Formula & Functional & Remark & Refractive index (1550 nm) \\
\hline
a-Sb-Se-Ge (33 at.% Se and 30 at.% Ge, balance Sb) & r2SCAN with HSE06's shift & a learned potential made the glass & 4.610 \\